Relaxed structures from a DFT study of HNMe2 adsorbed on bare anatase TiO2(001)

They can include metastable forms and reference structures, such as a clean host or a free molecule. Learned potentials proposed many of the starting structures, and made any amorphous part.

A slab (C2H7NO72Ti36), relaxed in r2SCAN+rVV10 with the first 54 atoms held:
118
Lattice="11.3252 0 0 0 11.3252 0 0 0 29" pbc="T T F"
O 3.769 2.027 5
O 7.544 2.027 5
O 11.319 2.027 5
O 3.769 5.802 5
O 7.544 5.802 5
O 11.319 5.802 5
O 3.769 9.577 5
O 7.544 9.577 5
O 11.319 9.577 5
Ti 3.769 3.681 5.552
Ti 7.544 3.681 5.552
Ti 11.319 3.681 5.552
Ti 3.769 7.456 5.552
Ti 7.544 7.456 5.552
Ti 11.319 7.456 5.552
Ti 3.769 11.231 5.552
Ti 7.544 11.231 5.552
Ti 11.319 11.231 5.552
O 1.882 0.134 5.915
O 5.657 0.134 5.915
O 9.432 0.134 5.915
O 1.882 3.909 5.915
O 5.657 3.909 5.915
O 9.432 3.909 5.915
O 1.882 7.684 5.915
O 5.657 7.684 5.915
O 9.432 7.684 5.915
O 3.769 3.637 7.476
O 7.544 3.637 7.476
O 11.319 3.637 7.476
O 3.769 7.412 7.476
O 7.544 7.412 7.476
O 11.319 7.412 7.476
O 3.769 11.187 7.476
O 7.544 11.187 7.476
O 11.319 11.187 7.476
Ti 1.881 3.761 7.87
Ti 5.657 3.761 7.87
Ti 9.432 3.761 7.87
Ti 1.881 7.536 7.87
Ti 5.657 7.536 7.87
Ti 9.432 7.536 7.87
Ti 1.881 11.311 7.87
Ti 5.657 11.311 7.87
Ti 9.432 11.311 7.87
O 1.881 1.839 8.29
O 5.657 1.839 8.29
O 9.432 1.839 8.29
O 1.881 5.614 8.29
O 5.657 5.614 8.29
O 9.432 5.614 8.29
O 1.881 9.389 8.29
O 5.657 9.389 8.29
O 9.432 9.389 8.29
O 1.842 11.276 9.85
O 5.695 11.276 9.85
O 1.938 3.721 9.871
O 5.6 3.72 9.871
O 9.431 3.719 9.857
O 1.875 7.507 9.851
O 5.663 7.507 9.851
O 9.431 7.498 9.861
O 9.431 11.288 9.858
Ti 1.912 1.87 10.264
Ti 5.625 1.87 10.264
Ti 9.431 1.877 10.286
Ti 1.936 5.645 10.299
Ti 5.602 5.645 10.3
Ti 9.431 5.646 10.286
Ti 1.863 9.41 10.255
Ti 5.675 9.41 10.255
Ti 9.431 9.425 10.269
O 3.769 1.638 10.646
O 3.769 9.331 10.638
O 0.015 1.783 10.69
O 7.521 1.783 10.69
O 7.542 5.493 10.676
O 11.321 5.493 10.676
O 3.769 5.603 10.692
O 7.556 9.294 10.662
O 11.307 9.294 10.662
O 9.431 2.017 12.242
O 9.431 5.788 12.249
O 1.868 5.896 12.222
O 5.669 5.897 12.223
O 1.873 9.571 12.201
O 5.664 9.57 12.201
O 9.432 9.622 12.228
O 1.961 1.993 12.267
O 5.575 1.994 12.27
Ti 3.769 1.502 12.634
Ti 0.006 1.824 12.594
Ti 7.53 1.824 12.594
Ti 0.011 5.57 12.576
Ti 7.527 5.57 12.577
Ti 7.552 9.363 12.589
Ti 11.311 9.363 12.589
Ti 3.769 9.451 12.55
Ti 3.768 6.101 12.777
O 0.043 3.897 13.134
O 7.495 3.897 13.135
O 7.567 7.721 13.142
O 11.296 7.72 13.141
O 0.02 0.175 13.166
O 7.517 0.176 13.166
O 3.769 11.209 13.283
O 3.769 7.894 13.375
O 3.767 5.074 14.075
H 3.755 3.528 14.333
N 3.754 2.488 14.515
H 1.69 2.698 14.794
H 5.816 2.698 14.82
H 2.342 1.115 15.307
H 5.155 1.118 15.334
C 2.525 2.19 15.275
C 4.973 2.193 15.292
H 2.616 2.573 16.294
H 4.869 2.582 16.308

A slab (C2H7NO72Ti36), relaxed in r2SCAN+rVV10 with the first 54 atoms held:
118
Lattice="11.3252 0 0 0 11.3252 0 0 0 29" pbc="T T F"
O 3.769 2.027 5
O 7.544 2.027 5
O 11.319 2.027 5
O 3.769 5.802 5
O 7.544 5.802 5
O 11.319 5.802 5
O 3.769 9.577 5
O 7.544 9.577 5
O 11.319 9.577 5
Ti 3.769 3.681 5.552
Ti 7.544 3.681 5.552
Ti 11.319 3.681 5.552
Ti 3.769 7.456 5.552
Ti 7.544 7.456 5.552
Ti 11.319 7.456 5.552
Ti 3.769 11.231 5.552
Ti 7.544 11.231 5.552
Ti 11.319 11.231 5.552
O 1.882 0.134 5.915
O 5.657 0.134 5.915
O 9.432 0.134 5.915
O 1.882 3.909 5.915
O 5.657 3.909 5.915
O 9.432 3.909 5.915
O 1.882 7.684 5.915
O 5.657 7.684 5.915
O 9.432 7.684 5.915
O 3.769 3.637 7.476
O 7.544 3.637 7.476
O 11.319 3.637 7.476
O 3.769 7.412 7.476
O 7.544 7.412 7.476
O 11.319 7.412 7.476
O 3.769 11.187 7.476
O 7.544 11.187 7.476
O 11.319 11.187 7.476
Ti 1.881 3.761 7.87
Ti 5.657 3.761 7.87
Ti 9.432 3.761 7.87
Ti 1.881 7.536 7.87
Ti 5.657 7.536 7.87
Ti 9.432 7.536 7.87
Ti 1.881 11.311 7.87
Ti 5.657 11.311 7.87
Ti 9.432 11.311 7.87
O 1.881 1.839 8.29
O 5.657 1.839 8.29
O 9.432 1.839 8.29
O 1.881 5.614 8.29
O 5.657 5.614 8.29
O 9.432 5.614 8.29
O 1.881 9.389 8.29
O 5.657 9.389 8.29
O 9.432 9.389 8.29
O 5.619 7.501 9.85
O 9.47 7.501 9.85
O 1.882 3.723 9.861
O 5.65 3.732 9.851
O 9.438 3.732 9.851
O 1.882 7.513 9.858
O 1.881 11.269 9.857
O 5.713 11.271 9.871
O 9.375 11.271 9.871
Ti 1.882 1.871 10.286
Ti 5.711 1.87 10.299
Ti 9.377 1.87 10.3
Ti 5.638 5.635 10.255
Ti 9.45 5.635 10.255
Ti 1.882 5.65 10.269
Ti 1.882 9.427 10.286
Ti 5.688 9.421 10.264
Ti 9.401 9.421 10.264
O 7.544 5.556 10.638
O 7.544 9.189 10.647
O 3.771 1.718 10.676
O 11.318 1.719 10.676
O 7.544 1.828 10.693
O 0.006 5.519 10.661
O 3.757 5.519 10.662
O 3.791 9.333 10.69
O 11.297 9.332 10.69
O 1.882 2.013 12.249
O 5.643 2.122 12.222
O 9.445 2.122 12.222
O 1.882 5.847 12.228
O 5.649 5.795 12.201
O 9.44 5.795 12.201
O 1.882 9.567 12.242
O 5.737 9.543 12.27
O 9.351 9.543 12.268
Ti 3.786 1.795 12.576
Ti 11.303 1.796 12.576
Ti 0.002 5.588 12.589
Ti 3.761 5.588 12.589
Ti 7.544 5.675 12.55
Ti 7.544 9.053 12.634
Ti 3.782 9.374 12.594
Ti 11.306 9.374 12.594
Ti 7.544 2.325 12.776
O 3.818 0.122 13.135
O 11.27 0.123 13.134
O 0.017 3.945 13.141
O 3.746 3.946 13.142
O 3.795 7.726 13.166
O 11.293 7.725 13.165
O 7.545 7.433 13.283
O 7.544 4.118 13.375
O 7.543 1.297 14.074
H 7.538 11.081 14.332
N 7.547 10.04 14.514
H 5.483 10.223 14.816
H 9.61 10.273 14.794
H 6.165 8.655 15.337
H 8.975 8.683 15.31
C 6.332 9.731 15.291
C 8.78 9.756 15.275
H 6.429 10.126 16.306
H 8.684 10.139 16.294
